Calculations on a Zn atom (bonded to 4 O at 1.95 to 2.07 Å) in a-InGaZnO (In:Ga:Zn = 3:1:1) (melt-quench model no. 3, without defects) with LAK on r2SCAN geometries (remark: such values missed their lab check; a learned potential made the glass) yield a zinc-67 quadrupolar coupling C_Q of 17.3 MHz.